Computed values

crystal; space group; method; result
Rb2U3TcO12; R-3m; r2SCAN; net spin moment 0.17 Bohr magnetons per atom
Y2FeIrGa4; Amm2; r2SCAN; bandgap calculated with spin–orbit coupling (SOC) 0.00 eV
SrMnP2O7; P2_1/c; r2SCAN+U; "bulk modulus divided by modulus of rigidity 1.82; longitudinal speed of sound 5.69 km/s; transverse speed of sound 3.20 km/s; mean sound velocity v_m 3.56 km/s; Debye characteristic temperature 449 K; glass limit of κ_lat 1.2 W/(m·K)"
MgPdPtZn; F-43m; r2SCAN; "average net Bader charge per Mg atom 1.62 e; average net Bader charge per Pd atom -0.71 e; average net Bader charge per Pt atom -1.39 e; average net Bader charge per Zn atom 0.48 e"
SrAl3AmO7; Cmm2; r2SCAN shifted to the HSE06 gap; "n_∞ 1.69; high-frequency relative permittivity 2.87; real part of the complex refractive index at 589 nm 1.71; long-wavelength birefringence 0.031; refractive-index anisotropy at 589 nm 0.033; Abbe number (ν_d) 62"
Ca2LaAgTe4; P2/m; r2SCAN+rVV10; "shear elastic modulus 21.3 GPa; Young modulus 55.2 GPa; Poisson's ratio ν 0.30; density 5.46 g cm⁻³; bulk modulus under hydrostatic loading 45.5 GPa; elastic anisotropy (universal index) 0.55"
Mg6ZrS8; Fm-3m; r2SCAN; "shear elastic modulus 46.1 GPa; Young modulus 113 GPa; Poisson's ratio ν 0.22; density 2.88 g cm⁻³; bulk modulus under hydrostatic loading 68.1 GPa; elastic anisotropy (universal index) 0.02"
C19H14N2O4; P-1; r2SCAN+rVV10; average volume per atom 8.9 A^3/atom
CaLa2Pd4Sb3; P-4m2; r2SCAN; "size of the La NMR quadrupolar coupling C_Q 32.4 MHz; highest La NQR frequency 6.90 MHz"
K2CdU2Se6; C2/m; HSE06; calculated E_gap 2.20 eV
Ta3CoRu2; Cmmm; r2SCAN; formation enthalpy -0.30 eV per atom
Sc2SnAs; Cmcm; r2SCAN; "unscreened plasma energy of the conduction electrons 2.89 eV; smallest eigenvalue of the unscreened plasma frequency tensor 2.30 eV; lowest-energy plasmon 15.76 eV; solar absorptance of an opaque sample 55 %; daylight transmittance of a 10 nm film 28 %; spectral width of the hyperbolic regime 0.00 eV"
CuUCl6; Cm; r2SCAN+rVV10; "hole DOS mass m_dh 16 m_e; valence-band effective DOS at room temperature 1.7e+21 cm⁻³; VB1–VB2 splitting in the spin channel of the VBM 0.02 eV"
Sr2CuZn3Sn4; P-4m2; r2SCAN; "ε″ (interband, 3 eV) 18; ε″ (interband, 5 eV) 5.7"
Y4C2SeS; P-6m2; r2SCAN; electron band mass 0.29 m_e
ZrRh2Si2; P2_1/m; r2SCAN; "shear elastic modulus 68.0 GPa; Young modulus 183 GPa; Poisson's ratio ν 0.35; density 7.63 g cm⁻³; bulk modulus under hydrostatic loading 199 GPa; elastic anisotropy (universal index) 0.56"
HfSe3; P2_1/m; r2SCAN+rVV10; "linear pressure coefficient of E_g -138 meV/GPa; calculated derivative of the band gap with respect to ln V 4.85 eV; calculated direct-gap volume deformation potential a_V 4.45 eV; bulk modulus under hydrostatic loading 35.3 GPa"
BaNb2O6; C2/m; r2SCAN; formation enthalpy -3.08 eV per atom
Ba2Ir2Si2B; C2/m; r2SCAN; "ε″ (interband, 3 eV) 10; ε″ (interband, 5 eV) 6.9"
NbFe4Al; F-43m; r2SCAN; bulk modulus 153 GPa
CaAg2SiSe4; I222; r2SCAN+rVV10; "V_zz at the Si nucleus 0.53 ×10²¹ V/m²; EFG asymmetry parameter η at the Si site 0.20; V_zz at the Se nucleus 22.8 ×10²¹ V/m²; EFG asymmetry parameter η at the Se site 0.59"
TiRh2Ir; P4/mmm; r2SCAN; "unscreened plasma energy of the conduction electrons 6.24 eV; smallest eigenvalue of the unscreened plasma frequency tensor 6.01 eV; lowest-energy plasmon 9.69 eV; solar absorptance of an opaque sample 34 %; daylight transmittance of a 10 nm film 8 %; spectral width of the hyperbolic regime 0.00 eV"
Ti3Ni; Cmcm; r2SCAN; ρ × λ (worst axis) 23.5 ×10⁻¹⁶ Ω m²
VNiPt; Pmmm; r2SCAN; "V_zz at the Ni nucleus 2.87 ×10²¹ V/m²; EFG asymmetry parameter η at the Ni site 0.81; size of the Ni NMR quadrupolar coupling C_Q 11.2 MHz; highest Ni NQR frequency 6.20 MHz"
Rb7Au5H2; Immm; r2SCAN; "unscreened plasma energy of the conduction electrons 2.04 eV; smallest eigenvalue of the unscreened plasma frequency tensor 1.18 eV; lowest-energy plasmon 1.69 eV; transparency window width above the plasmon energy 0.00 eV; solar absorptance of an opaque sample 69 %; daylight transmittance of a 10 nm film 94 %"
CrW2Se4S2; Pc; r2SCAN+rVV10; calculated E_gap 0.00 eV
Sr3Cu2Au4; C2/m; r2SCAN; "average Bader volume of Sr 19.1 Å³; average Bader volume of Cu 19.9 Å³; average Bader volume of Au 30.5 Å³"
Mg2In5Ga; Cmcm; r2SCAN; "occupation n_4p per Ga atom 2.6; occupied Ga 4p band center relative to the Fermi level -3.20 eV"
TmHI2; R3m; r2SCAN+rVV10; "V_zz at the H nucleus -0.38 ×10²¹ V/m²; EFG asymmetry parameter η at the H site 0.00; size of the H NMR quadrupolar coupling C_Q 0.026 MHz; highest H NQR frequency 0.020 MHz"
BaYSn3; Cmcm; r2SCAN; bandgap calculated with spin–orbit coupling (SOC) 0.00 eV
Cr2Ti4O11; P-1; r2SCAN+U; "bulk modulus divided by modulus of rigidity 1.84; longitudinal speed of sound 8.84 km/s; transverse speed of sound 4.97 km/s; mean sound velocity v_m 5.53 km/s; Debye characteristic temperature 756 K; glass limit of κ_lat 2.2 W/(m·K)"
Ta2Fe; P-3m1; r2SCAN; "orbital-resolved DOS at E_F for Ta 5d (eV⁻¹ per Ta atom) 0.65; orbital-resolved DOS at E_F for Fe 3d (eV⁻¹ per Fe atom) 0.91"